DFT results

| Crystal | Symmetry | Method | Remark | Energy of formation [eV per atom] |
|---|---|---|---|---|
| BaTeBr | Immm, No. 71 | r2SCAN meta-GGA | - | -2.04 |
| TiNb2Ru2N5 | P3m1 | DFT (PBEsol) | - | -0.51 |
| SnSi9 | Imm2 | LAK | doubtful: it includes the strain energy of another functional's geometry | 0.07 |
| AgN2Te | P-1, No. 2 | optB88-vdW | - | 0.01 |
| InSrP | P3m1, No. 156 | PBEsol+D3(BJ) | - | -0.70 |
| Sn2GeSi | C2/m, No. 12 | DFT-LDA | - | 0.09 |
| Zr4SbC2As | P-6m2, No. 187 | PET-OMAD-S (machine-learned potential) | - | -1.02 |
| HfTiCu4Al2 | P-6m2 | BLYP | doubtful: it includes the strain energy of another functional's geometry | -0.29 |
| CuRu2Sc3 | Cmmm, No. 65 | rev-vdW-DF2 | doubtful: it includes the strain energy of another functional's geometry | -0.51 |
| In5P4Sb | Cm | DFT (PBEsol) | - | -0.16 |
| V2W | Fd-3m, No. 227 | SevenNet-l3i5 (machine-learned potential) | - | 0.05 |
| MgSr2I6 | C2/m, No. 12 | r2SCAN+rVV10 | - | -1.94 |
| In4GaN5 | I-4m2, No. 119 | r2SCAN+rVV10 | - | -0.22 |
| Sc2RhZn | P4/mmm | HSE06 hybrid DFT | doubtful: it includes the strain energy of another functional's geometry | -0.82 |
| AlPSeS2 | C2/m | HSE06+D3(BJ) | - | -0.57 |
| Rh3ScB2 | P6/mmm, No. 191 | DFT (PBEsol) | - | -0.69 |
| HfSrP2O8 | C2/m, No. 12 | MACE-MPA-0 (machine-learned potential) | - | -3.05 |
| Cu2Rh4Zr5Hf | I4mm, No. 107 | r2SCAN meta-GGA | - | -0.60 |
| GaInCu2O4 | Pnnm, No. 58 | TM | doubtful: it includes the strain energy of another functional's geometry | -1.24 |
| NiVTi2 | P4/mmm, No. 123 | RPA@r2SCAN | - | -0.16 |
| InGaSb2Se2Te4 | Pm | MACE-MPA-0 (machine-learned potential) | doubtful: it includes the strain energy of another functional's geometry | -0.25 |
| InGa3BSb5 | R3m | HSE06 hybrid DFT | doubtful: it includes the strain energy of another functional's geometry | 0.01 |
| MnRuNiAl | F-43m | mBEEF | - | -0.52 |
| FeNaI4 | I-4, No. 82 | MACE-MPA-0 (machine-learned potential) | not the ground state; doubtful: it relaxed to a cell whose proportions differ from the given one's by over 8% | -0.70 |